Calculated properties

α-cristobalite SiO2(101) with 4.9 single silanols per nm², band of the Si-O stretch of OH bonded to Si (mixed with the motion of the slab's own bonds; bend of OH bonded to Si; 2 modes per cell) at the reacting site before the step O-SiMe3* + MgCp2 → O-Mg(C5H5)* + Si(C5H5)Me3 (earlier: SiMe3(NMe2) binds at O-H and loses NMe2 as HNMe2), 1.6 nm² cell; rev-vdW-DF2; mean length of the stretching bonds 1.638 Å
H/Ge(111) at 1 ML coverage (one H atop each surface Ge), band of the Ge-H stretch of GeH bonded to three Ge (the lower in wavenumber of 2 such; 2 modes per cell) at the reacting site after the step Ge-H* + SiMe3(NMe2) → Ge-SiMe3* + HNMe2, lateral cell size 1.2 nm²; rev-vdW-DF2 (remark: the product may have lower forms); mean length of the stretching bonds 1.564 Å
hydroxylated α-Al₂O₃(11̄02) (4.1 terminal OH/nm², 4.1 bridging OH/nm²), band of the symmetric C-H stretch of CH3 bonded to Si (3 modes per cell) at the reacting site after the step O-H* + SiMe3(NMe2) → O-SiMe3* + HNMe2, lateral cell size 1.2 nm²; GGA-PBEsol (remark: the product may have lower forms); mean length of the stretching bonds 1.106 Å
amorphous InGaZnO₄ surface with 6.9 OH groups per nm², band of the symmetric C-H stretch of CH3 bonded to Si (the lower in wavenumber of 2 such; one mode per cell) at the reacting site after the step O-H* + O-SiMe2(NMe2)* → (O)2SiMe2* + HNMe2 (earlier: SiMe2(NMe2)2 binds at O-H and loses NMe2 as HNMe2), lateral cell size 1.2 nm²; rev-vdW-DF2 (remark: one small patch, and a learned potential made the glass; the product may have lower forms); mean length of the stretching bonds 1.106 Å
p(2×2)-O on Ru(0001) at a quarter monolayer in hcp hollows, band of the Hf-Cl stretch of Cl bonded to Hf (one mode per cell) at the reacting site after the step HfCl4 → HfCl3* + Cl*, lateral cell size 1.0 nm²; r²SCAN+rVV10 (remark: the product may have lower forms); mean length of the stretching bonds 2.349 Å; Cartesian force constant between the bond's two atoms (along the bond) 12.6 eV/Å²
β-Si₃N₄(0001) surface terminated with 6.0 NH₂ and 6.0 NH per nm², band of the Si-N stretch of NH2 bonded to Si (mixed with the motion of the slab's own bonds; 4 modes per cell) at the reacting site before the step N-H* + Hf(MeCp)2Me(OMe) → N-Hf(MeCp)2(OMe)* + CH4, lateral cell size 1.5 nm²; GGA-PBEsol; mean length of the stretching bonds 1.732 Å
m-HfO₂(001), aminated, with bridging NH₂ and bridging OH densities of 3.8 and 3.8 per nm² respectively, band of the Hf-N stretch of NH2 bonded to two Hf (one mode per cell) at the reacting site after the step N-H* + MoO2Cl2 → N-MoO2Cl* + HCl, lateral cell size 1.1 nm²; GGA-PBEsol (remark: the product may have lower forms); mean length of the stretching bonds 2.188 Å
Si₀.₅Ge₀.₅(100) with every dimer's Si capped by OH and its Ge by H, the OH groups on alternate sides of the row, band of the Si-O stretch of OH bonded to Si (mixed with the motion of the slab's own bonds; bend of OH bonded to Si; 2 modes per cell) at the reacting site after the step O-H* + HfCl4 → O-HfCl3* + HCl, lateral cell size 1.2 nm²; GGA-PBEsol (remark: one random arrangement of the alloy; the product may have lower forms); mean length of the stretching bonds 1.662 Å